Computed values

According to transition-state theory on rev-vdW-DF2//r2SCAN+rVV10, the reaction Si3H8(g) → SiH(SiH3)2* + H* (dissociative adsorption; SiH(SiH3)2 goes to the Sn atom and H to the Ge atom) at neighbouring atoms of two dimers in one row (bare Ge and bare Sn) on bare germanium (001) wafer surface, 2×1 reconstructed (2.56 nm² cell) (remark: r2SCAN+rVV10 missed its lab check on barriers; a state with two lone dangling bonds may have a lower, spin-polarized form) has a log₁₀ of the rate of crossing the barrier from the gas, per free site, in s⁻¹, at p = 1 Torr and T = 300 °C of -0.2, a log₁₀ of the rate of crossing the barrier from the gas, per free site, in s⁻¹, at p = 1 Torr and T = 400 °C of -0.1, a log₁₀ of the rate of crossing the barrier from the gas, per free site, in s⁻¹, at p = 1 Torr and T = 500 °C of 0.0, a log10 of the rate constant in s⁻¹ from the adsorbed state at 300 °C of 7.3, a log10 of the rate constant in s⁻¹ from the adsorbed state at 400 °C of 8.1 and a log10 of the rate constant in s⁻¹ from the adsorbed state at 500 °C of 8.7.

At the PBEsol on r2SCAN geometries level, Ga on Si's site in Ni2Si in Pnma (rich limits set by the pure elements or spontaneous vacancies, ignoring other compounds) (remark: not checked against measurements) shows a solution energy of Ga under Ni-rich conditions, relative to bulk Ga of -1.28 eV and a solution energy of Ga under Si-rich conditions, relative to bulk Ga of 0.59 eV.

According to r²SCAN, an O atom (bonded to 4 Zn; 3.74 Å from the defect) at an O vacancy with one H 2.1 Å away (charge -1; as H on metal; the missing O was bonded to 2 In and 2 Zn; the metals nearest to the vacant site are Zn at 1.7 Å, In at 2.0 Å, Zn at 2.3 Å, In at 2.6 Å and Zn at 2.6 Å) in indium zinc oxide (amorphous, 1 In per 3 Zn) (remark: not checked against measurements; a learned potential made the glass; it may ionize in a larger cell; metals trap two of the electrons, and in HSE06 such forms are almost never as stable as charge +1; without the cell's charged background, about 0.2 eV higher per unit of positive charge; with the core hole its sign may differ) has an initial-state oxygen 1s core-electron binding energy minus its mean value in the film without defects of -0.20 eV and an initial-state chemical shift of the O 1s XPS binding energy from the same atom's defect-free value of 0.02 eV.

According to r2SCAN+rVV10, a Cl atom (in ClH2Si; bonded to Si; accepting 2 H bonds from N) of the adsorbed product of the step N-H* + SiH2Cl2 → N-SiH2Cl* + HCl on TiN(111), with a full layer of NH in the places of the next N (coverage 1.08 per nm²) (remark: an idealized termination; the product may have lower forms) has a r(Cl-Si) of 2.11 Å, a shortest H-bond length H···A (accepted from N) of 2.55 Å and a height above the topmost non-hydrogen atom of the adsorbate-free surface of 2.8 Å.

According to r2SCAN with half a core hole, the O atom (of those within 4 Å) whose 1s level changes most at an O vacancy (charge +2) in a-In–Ga–Zn–O with cation ratio In:Ga:Zn = 2:1:1 (remark: such values missed their lab check; a learned potential made the glass; some sites aren't minima in HSE06; some sites include a lasting rearrangement of the glass) has a site-to-site variation (1σ) in the O K-edge XAS centroid energy across 34 sites of 0.31 eV, a centre of gravity of the oxygen K-edge absorption spectrum in the range 528–548 eV (broadened by 1 eV, calibrated to the experimental ZnO peak), mean for the 4 sites with 2 In and 1 Ga nearest neighbours of 538.58 eV, a centroid of the O K-edge X-ray absorption spectrum between 528 and 548 eV, broadened by 1 eV, aligned to the experimental peak of ZnO and averaged over the 4 sites where O is coordinated by 2 In, 1 Ga and 1 Zn of 538.87 eV, a centre of gravity of the oxygen K-edge absorption spectrum in the range 528–548 eV (broadened by 1 eV, calibrated to the experimental ZnO peak), mean for the 3 sites with 2 In and 2 Zn nearest neighbours of 538.50 eV, a centre of gravity of the oxygen K-edge absorption spectrum in the range 528–548 eV (broadened by 1 eV, calibrated to the experimental ZnO peak), mean for the 3 sites with 3 In and 1 Ga nearest neighbours of 538.49 eV and a centroid of the O K-edge X-ray absorption spectrum between 528 and 548 eV, broadened by 1 eV, aligned to the experimental peak of ZnO and averaged over the 6 sites where O is coordinated by 1 In, 1 Ga and 1 Zn of 538.79 eV.

At the r2SCAN ΔSCF on r2SCAN+rVV10 geometries level, a Ti atom (in Cl2Ti; bonded to 2 Cl, and to 4 Rh of the surface) of the adsorbed product of the step TiCl3* → TiCl2* + Cl* (earlier: TiCl4 dissociates at its bond to Cl) on clean (111) surface of rhodium (coverage 1.01 per nm²) (remark: not checked against measurements; the product may have lower forms; less sure for a transition metal in a compound) shows an EB(Ti 2p3/2) + Φ(adsorbate-free surface) − EB(Ti 2p3/2 of Ti bonded to 4 Cl in gas-phase TiCl₄) of -5.28 eV, an initial-state Ti 2p3/2 binding energy shift (vs. Ti bound to 4 Cl in gaseous TiCl₄, work function of the adsorbate-free surface added) of -1.90 eV and a final-state (FS) term of the Ti 2p3/2 CLS (ref. Ti bound to 4 Cl in TiCl₄ gas, adsorbate-free surface WF added) of -3.38 eV.

At the r2SCAN molecular dynamics level, the recoil ejection of O from the surface of bare amorphous Al₂O₃ (kick along the outward normal to the O atom, which has 3 O-Al bonds to the surface and lies 0.71 Å below the highest atom, 1.11 nm² cell at 0 K, one trajectory after a recoil of 12.44 eV) (remark: a learned potential made the glass) shows a m(O) within the atomic spheres at t = 4.48 fs of 0.00 Bohr magnetons, a m(O) within the atomic spheres at t = 9.44 fs of 0.00 Bohr magnetons, a m(O) within the atomic spheres at t = 14.34 fs of 0.00 Bohr magnetons, a m(O) within the atomic spheres at t = 21.62 fs of 0.46 Bohr magnetons, a m(O) within the atomic spheres at t = 30.29 fs of 1.20 Bohr magnetons and a m(O) within the atomic spheres at t = 40.03 fs of 1.32 Bohr magnetons.

At the rev-vdW-DF2 level, an ordered monolayer of the alkyne C8H6 (R-C≡CH → RCC* + ½ H2, R = phenyl) on clean NiAl(110) surface (4.33 molecules per nm², 2 per cell) shows a number of adsorbate–surface bonds averaged over the molecules of 4.5 per molecule, an average C–Ni bond length (molecule–surface) of 1.99 Å and an average C–Al bond length (molecule–surface) of 2.25 Å.

According to r2SCAN ΔSCF on r2SCAN+rVV10 geometries, a surface Ge atom (bonded to 4 Ge, and to Al of the adsorbate; 1.8 Å below the adsorbate-free surface's top heavy atom) beside the adsorbed product of the step AlMe2(OiPr) → AlMe(OiPr)* + Me* on bare (100)-oriented germanium surface with asymmetric dimers in a primitive (2×2) pattern (coverage 0.78 per nm²) (remark: its lab check passed, but had no case like this; a 3p hole stands in for the 3d one; the product may have lower forms) has a BE(Ge 3d5/2) relative to E_vac of the surface prior to adsorption (single-line experimental calibration) of 33.73 eV, a Ge 3d5/2 binding energy shift relative to the substrate peak of -0.07 eV, a Ge 3d5/2 BE shift from the substrate line (initial-state part only) of -0.08 eV and a final-state contribution to the Ge 3d5/2 core-level shift relative to the substrate peak of 0.01 eV.

According to r²SCAN, N on C's site next to Sn on C's site in C in Fd-3m (in its lowest form at each charge) has a lowest eigenvalue of the elastic dipole tensor in charge state 0 (positive for lattice expansion) of 38.3 eV, an intermediate principal elastic dipole component, charge 0 (sign convention: positive = expansive) of 47.0 eV and a highest principal component of the elastic dipole tensor, P_max (charge state 0, positive for expansion of the host) of 69.1 eV.

According to r2SCAN with a full core hole, an O atom (neighbours Ga at 1.81 Å (which has 4 O), In at 2.09 Å (6 O), In at 2.13 Å (5 O)) in amorphous In-Ga oxide (In:Ga = 3:1) (defect-free, quenched sample 6, 1 eV broadening, energy scale calibrated to ZnO's measured peak) (remark: not checked against measurements; a learned potential made the glass) has a peak absorption cross section at the oxygen K edge (1st peak out of 5) of 1.32 Mb, an oxygen K-edge photoabsorption cross section at peak 2 of 5 of 0.77 Mb, an O K-edge XANES peak cross-section (peak 3 of 5) of 0.80 Mb, an O K-edge absorption cross section at the 4th of 5 peaks of 0.51 Mb and an O K-edge absorption cross section at the 5th of 5 peaks of 0.49 Mb.

According to LC-ωPBE-D3(BJ)/SMD//B3LYP-D4 with no outer waters, the aqueous conversion of [Hg(C5H7O2)(H2O)3]⁺ (roughly seesaw, singlet, ligand bound by 1 C) to [Hg(C5H7O2)(H2O)]⁺ (linear, singlet, ligand bound by 1 C) (balanced by liquid water; ligand, in any protonation state: acetylacetonate) (remark: not checked against measurements) has a ΔG° at 25 °C of -9.1 kJ mol⁻¹.

At the r2SCAN with HSE06 band edges level, substitutional ruthenium on the aluminum site (RuAl) in magnesium aluminate spinel in Fd3̄m (remark: a further charge may be stable) shows a highest thermodynamically stable charge state of 2 e and a lowest thermodynamically stable charge state of -1 e.

At the rev-vdW-DF2 level, CH₃CH₂CH(ads) on Ir(100) shows a nearest surface Ir distance from adsorbate C of 2.09 Å, a max. C-H bond length (adsorbate) of 1.11 Å and a longest C-C bond length in the adsorbate of 1.53 Å.

At the optB88-vdW//rev-vdW-DF2 level, Zr(MeCp) adsorbed on Al-terminated D023-ZrAl3(110) (remark: the same calculation in rev-vdW-DF2 missed its lab check) shows a formation energy relative to Zr(s), CH₄(g) and H₂(g) of 3.84 eV.

According to r2SCAN+rVV10, the etch step PF3(g) → F (on 1 Ga) + PF2 (on 1 P) (PF3 breaking its P-F bond) on bare GaP(110) (1.25 nm² cell) has a fluorine-phosphorus distance in the transition-state geometry, for the bond that breaks of 2.38 Å and a lower limit of the imaginary vibrational frequency at the transition state of 39 1/cm.

According to ωB97X-D3(BJ), gaseous IrO(Me-amd)(CO)2 (Me-amd: N,N'-dimethylacetamidinate) has an electric dipole moment of 5.74 D.

According to PBEsol on HSE06 geometries, Ca on Al's site next to Ge on Al's site in wurtzite AlN in P63mc (charge +1, spin 1/2, about C1 symmetry, nucleus: Al with 4 N at 1.86 to 1.90 Å, 1.9 Å from the atom with the most spin, the higher in isotropic coupling's size of 2 such) has a ²⁷Al nuclear quadrupole coupling constant (NQCC) of 5.06 MHz and a Voronoi spin population of the atom of -0.002 electrons.

At the transition-state theory with Eckart tunneling on ωB97M-V//ωB97X-D3(BJ) level, the gas-phase conversion of BBr₃ to BBr₂NHN(CH₃)₂ via protonolysis by (CH₃)₂NNH₂ with release of HBr (remark: this method missed its lab check on rates; overstated, as the saddle lies below the reactants) shows a decadic logarithm of the reaction rate constant in cm³ per molecule per second at 100 °C in the high-pressure limit of -14.1, a decadic logarithm of the reaction rate constant in cm³ per molecule per second at 200 °C in the high-pressure limit of -14.4, a decadic logarithm of the reaction rate constant in cm³ per molecule per second at 300 °C in the high-pressure limit of -14.6 and a decadic logarithm of the reaction rate constant in cm³ per molecule per second at 400 °C in the high-pressure limit of -14.7.

At the r²SCAN level, a Zn atom (bonded to 3 O; to 4 O without the defect; 1.66 Å from the defect) at an O vacancy (charge 0; the missing O was bonded to 1 In, 1 Ga and 2 Zn; nearest metals Ga at 1.4 Å, Zn at 1.6 Å, Zn at 1.7 Å, In at 2.7 Å and Zn at 3.3 Å) in a-In–Ga–Zn–O with cation ratio In:Ga:Zn = 5:1:6 (remark: not checked against measurements; a learned potential made the glass; with the core hole its sign may differ) shows an initial-state zinc 1s core-electron binding energy minus its mean value in the film without defects of 0.89 eV and an initial-state chemical shift of the Zn 1s XPS binding energy from the same atom's defect-free value of 1.01 eV.

At the optB88-vdW//rev-vdW-DF2 level, the reaction Ni(CH2CHCH)(Cp)* → Ni(Cp)* + CH2CHCH* on Ni/Si-terminated NiSi(010) (axes b < a < c) (remark: this method puts whole depositions too far uphill; an adsorbate's ring lies on the surface, and has nearly left its metal) shows a ΔEr (each adsorbed species calculated separately) of -0.82 eV.

According to r²SCAN, an In atom (with a share of the trapped electrons; neighbours O at 2.10, 2.10 and 2.17 Å; nearest metal Ga at 2.50 Å; 4.76 Å from the defect) at interstitial H (charge -1; as a hydroxyl; nearest metals Ga at 2.3 Å, Ga at 2.4 Å, Ga at 2.6 Å, Ga at 3.0 Å and In at 3.3 Å) in amorphous In-Ga oxide (In:Ga = 1:2) (remark: such values missed their lab check, which had only other elements; a learned potential made the glass; metals trap two of the electrons, and in HSE06 such forms are almost never as stable as charge +1) has a ¹¹⁵In quadrupole coupling C_Q (eQV_zz/h) of -416 MHz and an EFG asymmetry parameter η of 0.62.

According to HSE06-D3(BJ)//r2SCAN+rVV10 with a ωB97M-V cluster correction, the etch step (*O)SiF3 + HF(g) + HF(g) → *OH + HF(g) + SiF4(g) (HF breaking the last Si-O back bond, with a second HF as the proton's relay; once the site has reacted with 2 HF) on α-cristobalite SiO2(101) with 4.9 NH2 per nm² (1.63 nm² cell) (remark: not checked against measurements; the surface is metastable, as it has a lower form) has an overall reaction energy (isolated reactants to isolated products) of 0.17 eV and a relative energy of the adsorbed product state (separated reactants = 0) of -0.88 eV.

According to r2SCAN on r2SCAN+rVV10 geometries, an F atom (in F6Mo; bonded to Mo; accepting an H bond from O; one of 4 alike) of reacted MoF6 (turned into F6MoO (with O from the slab, on Ga)) on GaN(0001) with three OH and one H₂O per four outermost Ga atoms, one on each (coverage 0.95 per nm²) (remark: the slab has an unscreened polarization field; the surface is metastable, as it has a lower form; other products may be lower) has a ground-state Bader charge of F of -0.61 e, a Bader atomic charge q(F) in the core-hole final state, hole charge counted of 0.03 e, a Bader electron gain ΔN of the adsorbate in response to core ionization (overestimates the transferred charge) of 0.24 and an initial-state ΔBE(F 1s) range across like atoms (max − min) of 0.31 eV.

According to ωB97M-V//ωB97X-D3(BJ), the gas-phase dissociative ionization e⁻ + MnCp(CO)2(CNMe) → Mn(CO)2(CNMe)⁺ + Cp + 2 e⁻ (CNMe: methyl isocyanide) (remark: the double hybrid and the other functionals disagree) has a 0 K thermochemical threshold energy of 9.71 eV.

At the PBE0-D3(BJ)/SMD//B3LYP-D4 level, the reaction in which H₂O₂ oxidizes the Si-Si bond of the silicon model cluster SiH(SiH₃)₂-SiH₃ in water (1 further explicit water, etchant at 1 mol/L, multistep oxidation) (remark: this method missed its lab check; the change with temperature is unreliable) shows a lg(k/s⁻¹) per bond from Eyring theory at 80 °C and c(etchant) = 1 mol/L of -9.6.

At the r2SCAN with half a core hole level, an O atom (neighbours Ga at 1.87 Å (which has 4 O), Zn at 1.93 Å (4 O), Zn at 2.00 Å (5 O), Zn at 2.01 Å (4 O)) in gallium zinc oxide (amorphous, 1 Ga per 2 Zn) (defect-free, quenched sample 2, 1 eV broadening, energy scale calibrated to ZnO's measured peak) (remark: such values missed their lab check; a learned potential made the glass) shows an oxygen K-edge photoabsorption onset (defined by σ reaching 0.25 Mb) of 532.99 eV, an intensity-weighted mean energy of the O K-edge absorption (528–548 eV) of 539.31 eV, a 1st peak energy in O K-XANES (of 3 peaks) of 534.8 eV, an energy of the 2nd of 3 maxima in the oxygen K-edge X-ray absorption spectrum of 537.8 eV and a position of the 3rd of 3 oxygen K-edge X-ray absorption peaks of 546.4 eV.

At the RPBE level, N diffusion along the Σ3 (111)[1-10] symmetric tilt grain boundary in bcc W (remark: the same calculation in r2SCAN missed its lab check) shows an activation enthalpy of diffusion in the [11̄0] direction, including any defect formation enthalpy of 2.19 eV, an activation enthalpy of diffusion in the [112̄] direction, including any defect formation enthalpy of 2.19 eV, a change in diffusion activation energy from bulk to boundary (direction of lowest activation energy) of 1.51 eV and a minimum Qgb plus segregation energy, relative to lattice diffusion of -1.45 eV.

At the HSE06-D3//r2SCAN+rVV10 level, NMe3 adsorbed on bare monoclinic HfO2(-111) (coverage 0.76 per nm², intact) shows an adsorbate binding energy Eb (more negative = stronger binding) of -1.52 eV.

According to rev-vdW-DF2, the reaction Al(N(CH3)2)3* → Al(N(CH3)2)2* + N(CH3)2* on Al/Sc-terminated Al3Sc(111) precovered with 7.9 Br per nm² (2.03 nm² cell) (remark: this method missed its lab check on clean surfaces' barriers; the surface itself rearranges; the layer rearranges into a higher form than its reference, and a lower one may exist; only an estimate, as no saddle converged; it binds differently on the clean surface) has a coverage-induced shift of the transition-state energy from its clean-surface value, both relative to the gas phase of 2.84 eV.

At the RPBE//r2SCAN+rVV10 level, the reaction PH3(g) → PH2* + H* (dissociative adsorption; PH2 goes to the Al atom and H to the As atom) at two bonded surface atoms (bare Al and bare As) on clean GaAs(110) (1.35 nm² cell) (remark: r2SCAN+rVV10 missed its lab check on barriers) shows an activation energy from the adsorbed state of 1.31 eV, an ETS − E(separated reactants) of 0.91 eV and a reverse reaction barrier of 1.08 eV.

At the r²SCAN level, an O atom (bonded to 2 In and 1 Zn; to 3 In and 1 Zn without the defect; 1.77 Å from the defect) at interstitial H (charge +1; as a hydroxyl; nearest metals Ga at 2.4 Å, In at 2.6 Å, In at 2.8 Å, In at 2.9 Å and Zn at 3.2 Å) in a-In–Ga–Zn–O with cation ratio In:Ga:Zn = 10:1:1 (remark: not checked against measurements; a learned potential made the glass; includes a lasting rearrangement of the glass; without the cell's charged background, about 0.2 eV higher per unit of positive charge; with the core hole its sign may differ) shows an initial-state oxygen 1s core-electron binding energy minus its mean value in the film without defects of -0.49 eV and an initial-state chemical shift of the O 1s XPS binding energy from the same atom's defect-free value of -0.03 eV.